DFT results

Task: estimate the r2SCAN result for β-PtI2.
Answer: density 7.12 g/cm³, energy above competing phases 0 meV/atom and cohesive energy 2.94 eV/atom
Measurements on PtI2 (P21/c) find a density of 7.65 g/cm³. Measurements on PtI2 (phase not stated) find a cohesive energy of 2.87 eV per atom (heats of formation).

Task: estimate the Boltzmann equation in r2SCAN result for CuAl3Sb2Te2 (Pmc2_1, orthorhombic).
Answer: share of the lattice thermal conductivity that is tunnelling between modes at 300 K by the Boltzmann equation in r2SCAN 0.80 %, ratio of the best direction's lattice thermal conductivity to the worst's at 300 K by the Boltzmann equation in r2SCAN 1.71, lattice thermal conductivity in its worst direction at 300 K by the Boltzmann equation in r2SCAN 8.27 W/(m K), mean width of the phonons, as a share of their frequency, at 300 K by the Boltzmann equation in r2SCAN 0.77 % and mean lattice thermal conductivity in r2SCAN at 300 K 11.2 W/(m K)